Within r²SCAN+rVV10, the reaction Zr-O + H2S → Zr-SH + H-O of one molecule with one Zr-O bond in glassy ZrO₂ (in the product state for one representative 2.04 Å Zr–O bond, attacked Zr initially coordinated by 6 O, leaving O by 3 Zr at 106° and 142° to that bond) (remark: a learned potential made the glass; other bonds change too; the attacked bond doesn't fully break) is found to have an atoms-in-molecules (AIM) charge on the Zr undergoing attack of 2.64 e, a Bader effective charge of the departing O atom of -1.35 e, a q_Bader(S of the molecule) of -0.56 e and an atoms-in-molecules (AIM) net charge of the transferred hydrogen of 0.63 e.

Within r²SCAN+rVV10, the reaction Zr-O + H2 → Zr-H + H-O of one molecule with one Zr-O bond in amorphous Zr2Al2O7 (at one 2.16 Å bond picked as typical, with the attacked Zr bonded to 6 O, and the leaving O to 1 Al and 2 Zr at angles of 117° and 125° to the bond, before the molecule comes) (remark: a learned potential made the glass) is found to have an atoms-in-molecules (AIM) charge on the Zr undergoing attack of 2.70 e and a Bader effective charge of the departing O atom of -1.48 e.